DFT results

compound	system	theory	remark	O K-edge XANES onset energy at σ = 0.25 Mb [eV]	centre of gravity of the oxygen K-edge X-ray absorption spectrum over 528–548 eV [eV]	photon energy of the 1st of 3 absorption maxima at the oxygen K edge [eV]	O K-edge absorption peak energy (2nd of 3 peaks) [eV]	position of the 3rd of 3 oxygen K-edge X-ray absorption peaks [eV]
amorphous InGaZnO4	O atom (neighbours Ga at 1.91 Å (which has 5 O), In at 2.16 Å (5 O), In at 2.17 Å (5 O), In at 2.22 Å (6 O)), pristine, quenched model 4, 1 eV broadening, energies calibrated against the measured ZnO peak	r²SCAN with a full core hole	such values missed their lab check; a learned potential made the glass	532.22	538.66	534.0	536.6	541.4